First-principles data

With rev-vdW-DF2, we obtain for Hg2SeTe (C2/m) an average nearest-neighbor distance at the 5-coordinate Hg site of 2.952 Å.